First-principles data

Crystal	Symmetry	Case	Functional	Remark	Result	measured
ScRhGe	#62	-	r2SCAN	-	N(E) within ~0.4 eV of EF 0.421 states/eV per atom	-
Ni2Al5 (001)	#15	9.9 Å thick film	PBEsol	-	N(E) within ~0.2 eV of EF 0.392 states/eV per atom	-
Zr2WTi2C5	#166	-	r2SCAN	-	N(E) within ~0.4 eV of EF 0.224 states/eV per atom	-
La3Au4Sn2	C2/m	(010) surface, 9.4 Å film	r2SCAN	-	work function Φ 3.54 eV	-
MgTaGe	-	(001) film, about 14 Å thick (on the ordered crystal's own axes), with Al for the outermost Mg	optB88-vdW	doubtful	work function Φ 4.60 eV	-
Cu2HgSiS4	#31	sulfur-site carbon (site 3 of 3), dopant: C, 6.25%	RS-DDH+SOC	-	theoretical largest eigenvalue gap in the neighborhood of the Fermi level 0.856 eV; theoretical energy separation between the highest filled and lowest empty states 0.842 eV	-
ordered Cd0.25Zn0.75Te	#160	neutral vacancy on the tellurium sublattice (site 1 of 4), cell size N_atoms = 32	HSE06	-	theoretical largest eigenvalue gap in the neighborhood of the Fermi level 1.657 eV; theoretical energy separation between the highest filled and lowest empty states 1.657 eV	-
TiWCu	P4/nmm	(100) surface, 6.3 Å film	vdW-DF	doubtful: it includes the strain energy of another functional's geometry	surface energy σ 2.70 J/m2	-
B5N4P	I-4m2	C substituting for N (site 2 of 2), 12.5% C	HSE06	-	theoretical largest eigenvalue gap in the neighborhood of the Fermi level 0.351 eV; theoretical energy separation between the highest filled and lowest empty states 0.000 eV	-
FeC6N6H8O2	#12	oxygen-site sulfur, site fraction 1/4	HISS	doubtful	theoretical largest eigenvalue gap in the neighborhood of the Fermi level 4.474 eV	-
Zr4MnRh3	P4/mmm	(110) surface, 9.1 Å film	r2SCAN+rVV10	doubtful: it includes the strain energy of another functional's geometry	surface energy σ 2.02 J/m2	-
MgHg3SeTe3	Pmm2	-	PBEsol	-	volume per atom 32.5 A^3/atom	-
ordered ZnSe0.125Te0.875	#156	zinc-site aluminum (site 5 of 8), site fraction 1/24	r2SCAN	-	unit-cell edge length a 4.296 Å; lattice constant c 28.06 Å; lattice volume change on a per-atom basis 0.684 %	-
AlSiTe	#12	-	r2SCAN+rVV10	-	unit-cell edge length a 6.915 Å; lattice parameter b 3.995 Å; lattice constant c 12.02 Å; ρ 3.724 g/cm^3; mean nearest-neighbour distance 2.498 Å; avg. distance from Te to its 3 NNs 2.645 Å	-
IrPt2Ni9	#123	iridium-site gold, site fraction 1/4	PBEsol	-	unit-cell edge length a 3.597 Å; lattice constant c 10.78 Å; average distance from the dopant site to its 12 nearest neighbors 2.571 Å; lattice volume change on a per-atom basis 0.543 %	-
SnGe3Si10	#160	neutral vacancy on the silicon sublattice (site 4 of 10), relative to the pure elements, supercell of 42 atoms	r2SCAN	-	E_f 1.10 eV	-
Ba2CuGa7	Cmm2	In substituting for Ga (site 2 of 5), 1 in 21	HSE12s	doubtful	N(E) within ~0.4 eV of EF 0.302 states/eV per atom	-
BaCaRh2Ge2	#99	neutral vacancy on the rhodium sublattice, cell size N_atoms = 24	optB88-vdW	-	N(E) within ~0.4 eV of EF 0.612 states/eV per atom	-
Ga6Al2NP7	Cm	neutral Al interstitial, 48-atom cell	r2SCAN	doubtful	total spin moment per cell 0.479 Bohr magnetons; largest atomic spin magnetic moment 0.031 Bohr magnetons	-
NaAcPb2SeS3	#44	-	SevenNet-l3i5 (machine-learned potential)	-	largest normal-mode wavenumber at the simulation cell's Brillouin-zone center 214.6 cm⁻¹; mixing enthalpy with respect to I-4m2 NaAcPb2S4 and I-4m2 NaAcPb2Se4 12.93 meV atom⁻¹	-
V5Cr4 (110)	#139	6.1 Å thick film	HSEsol	-	N(E) within ~0.2 eV of EF 0.747 states/eV per atom	-
ScHfCuGa (110)	#216	9.2 Å thick film	vdW-DF	doubtful: it includes the strain energy of another functional's geometry	surface energy σ 1.41 J/m2	-
YFe4Sn6	I-42m	(001) surface, 4.7 Å film	PBEsol	-	N(E) within ~0.2 eV of EF 0.863 states/eV per atom; spin polarization near EF -38.19 %; largest atomic spin magnetic moment 2.490 Bohr magnetons	-
Hf2TiS5Se	Cm	-	HISS	-	theoretical smallest direct gap 1.643 eV; hole eff. mass (directional harmonic avg.) 0.327 m0	-
Y5Te	-	(110) slab, ≈13 Å thick, Y → La substitution at the outermost Y sites	HSE06	-	theoretical E_gap 0.00 eV	-
TiIr3	P63/mmc	(0001) surface, 8.8 Å film	HSE06	-	work function Φ 4.76 eV	-
ScIrAl2	-	(001) slab, thickness ≈ 14 Å, indices referred to the ordered cell, Si substituted for the outermost Al	r2SCAN	-	work function Φ 4.63 eV	-
nickel(II) dicyanamide (NiC4N6)	#136	nickel-site gallium, site fraction 1/4	r2SCAN	-	total spin moment per cell 5 Bohr magnetons; largest atomic spin magnetic moment 1.638 Bohr magnetons	-
Mg3Sc4Ru	P4/mmm	neutral H interstitial, 32-atom cell	r2SCAN	-	N(E) within ~0.4 eV of EF 0.716 states/eV per atom	-
wurtzite boron phosphide	#186	boron-site tin, dopant: Sn, 4.17%	AM05	-	theoretical largest eigenvalue gap in the neighborhood of the Fermi level 0.722 eV; theoretical energy separation between the highest filled and lowest empty states 0.000 eV	undoped BP (sphalerite): band gap = 2.1 eV (298 K, approximate)
CaAuZn2Ge	#107	-	MGGAC	-	N(E) within ~0.4 eV of EF 0.290 states/eV per atom	-
Sc4CoNi3 (110)	#123	11.0 Å thick film	PBEsol	doubtful	N(E) within ~0.2 eV of EF 0.723 states/eV per atom	-